[PET-OMat-S+D3(BJ) (machine-learned potential)] LiTiRuSb [F-43m]: bulk modulus B_0 = 151 GPa
[DFT-r2SCAN] Tl2SnTe [I-42d]: mass density = 6.923 g/cm^3, mean nearest-neighbor separation = 2.903 Å, lattice parameter a = 6.742 Å, lattice constant c = 13.83 Å, avg. NN distance at the Tl site (4 neighbors) = 2.947 Å
[rVV10] CdI2-type VTe₂, sheared by +2.25% between the [11̄00] and [112̄0] axes: lowest zone-center optical phonon frequency (negative if imaginary) = 97.57 1/cm
[DFT-HSE06] LaIr [P6₃/mmc]: ΔH_f = -0.79 eV atom⁻¹
[PET-MAD-S 1.6 (machine-learned potential)] In₃Al₂P₃As₂ [Imm2], ε_biax = +2% in the (001) plane, all other strains zero: strain energy = 8.784 meV/atom, average of the two in-plane principal stresses (tension taken as positive) = 2.761 GPa
[DFT-PBEsol] LaAg₂Al₃ [P6/mmm], in the LaPd₂Al₃ lattice: ρλ product along [001] = 23.60 10⁻¹⁶ Ω m²
[DFT-PBEsol] VNb4 [R-3m]: average DOS within approximately ±0.2 eV of the Fermi level = 1.597 states/eV per atom, polycrystalline shear modulus in the Voigt-Reuss-Hill approximation = 28.63 GPa, Hill-averaged Young's modulus = 81.62 GPa, single-crystal elastic constant C11 = 219.8 GPa, single-crystal elastic constant C12 = 156.6 GPa, single-crystal elastic constant C13 = 171.7 GPa
[DFT-HSE06] Nb₁₀MnRe [I4/mmm]: average DOS within approximately ±0.4 eV of the Fermi level = 0.775 states/eV per atom, highest Γ-point phonon frequency of the simulation cell = 258.8 1/cm